First-principles data

When rhombohedral ZrLi2TeO6 in R3 is calculated with HSE06, the ion-clamped dielectric constant is 3.78, the real part of the refractive index is 1.94, the linear birefringence is 0.035, the normal-incidence reflectance below the band gap is 0.103 and the α_e is 12.3 Å³ per formula unit. When monoclinic NaBr·2H2O in P21/c is calculated with HSE06, the ion-clamped dielectric constant is 2.32, the real part of the refractive index is 1.52, the linear birefringence is 0.019, the normal-incidence reflectance below the band gap is 0.043 and the α_e is 7.36 Å³ per formula unit. In experiments on it, the refractive index is 1.5192 (at 589 nm, middle principal value). When rhombohedral CeRbS2 in R-3m is calculated with HSE06, the ion-clamped dielectric constant is 4.27, the real part of the refractive index is 2.07, the linear birefringence is 0.216, the normal-incidence reflectance below the band gap is 0.121 and the α_e is 14.7 Å³ per formula unit. We ran r²SCAN+U and HSE06 on NbV2O6 in P1 and found that its ion-clamped dielectric constant is 5.35, its ionic part of the relative permittivity is 12.5, its real part of the refractive index is 2.31, its linear birefringence is 0.148, its normal-incidence reflectance below the band gap is 0.157 and its α_e is 14.6 Å³ per formula unit. When tetragonal NiCa2F6 in P42/mnm is calculated with HSE06, the ion-clamped dielectric constant is 2.09, the real part of the refractive index is 1.44, the linear birefringence is 0.029, the normal-incidence reflectance below the band gap is 0.033 and the α_e is 8.07 Å³ per formula unit. When orthorhombic Cu2Ca3O5 in Immm is calculated with PBEsol+U, the ion-clamped dielectric constant is 6.96, the ionic part of the relative permittivity is 9.52, the real part of the refractive index is 2.64, the linear birefringence is 1.180, the normal-incidence reflectance below the band gap is 0.203 and the α_e is 19.1 Å³ per formula unit. We ran r2SCAN on Rb2S2O3·H2O in C2/m (remark: has imaginary modes) and found that its ion-clamped dielectric constant is 2.60, its real part of the refractive index is 1.61, its linear birefringence is 0.086, its normal-incidence reflectance below the band gap is 0.055, its α_e is 13.7 Å³ per formula unit and its largest ω_LO among the polar modes is 3780 1/cm. When rhombohedral Co3Sb4O6F6 in R3 is calculated with r²SCAN+U and HSE06, the ion-clamped dielectric constant is 3.41, the ionic part of the relative permittivity is 7.90, the real part of the refractive index is 1.85, the linear birefringence is 0.001, the normal-incidence reflectance below the band gap is 0.089 and the α_e is 29.1 Å³ per formula unit. When tetragonal In2SeS2 in I41md is calculated with HSE06, the ion-clamped dielectric constant is 4.65, the real part of the refractive index is 2.16, the linear birefringence is 0.048, the normal-incidence reflectance below the band gap is 0.134 and the α_e is 19.8 Å³ per formula unit. When orthorhombic lanthanum oxynitrate in Pcca is calculated with HSE06, the ion-clamped dielectric constant is 3.28, the real part of the refractive index is 1.81, the linear birefringence is 0.044, the normal-incidence reflectance below the band gap is 0.083 and the α_e is 7.88 Å³ per formula unit. We ran HSE06 on AgTa2F12 in P-1 and found that its ion-clamped dielectric constant is 2.36, its real part of the refractive index is 1.54, its linear birefringence is 0.084, its normal-incidence reflectance below the band gap is 0.045 and its α_e is 15.6 Å³ per formula unit. When MgMnN2 in R-3m is calculated with HSE06, the ion-clamped dielectric constant is 9.85, the real part of the refractive index is 3.14, the linear birefringence is 0.905, the normal-incidence reflectance below the band gap is 0.267 and the α_e is 6.45 Å³ per formula unit.